TaNbTe4, sheet / RPBE / N(E) within ~0.2 eV of EF 0.890 states/eV per atom
Pb3CdS4 (R-3m, no. 166), +3% biaxial strain in the (0001) plane, other dimensions held / DFT (LDA) / electron effective mass m* 0.15 mₑ